Computed values

1. YPd2Sb (Fm-3m, No. 225): r2SCAN+rVV10 volume per atom 19.1 Å³/atom
2. Cs2NaSnBr6 (P4/m, No. 83), treated as non-magnetic: r2SCAN+rVV10 formation energy from the elements -1.52 eV per atom